DFT results

With WC, we obtain for trigonal ordered Al₀.₅Ga₀.₅N [#156] (P3m1 order with 50% unlike pairs) (remark: doubtful: it includes the strain energy of another functional's geometry) a relative energy vs. the P3m1 ordering with 25% heteroatomic pairs of 0.135 meV/atom.

With revTPSS, we obtain for trigonal C₅MoSi₂Ti₂ [#156] (P3m1 order with 12% unlike pairs) (remark: doubtful: it includes the strain energy of another functional's geometry) a relative energy vs. the P3m1 ordering with 25% heteroatomic pairs of 13.05 meV/atom.

Calculations on trigonal ordered Cd₀.₆₂₅Hg₀.₃₇₅S [#156] (P3m1 order with 38% unlike pairs) with BEEF-vdW yield a relative energy vs. the P3m1 ordering with 25% heteroatomic pairs of 0.366 meV/atom.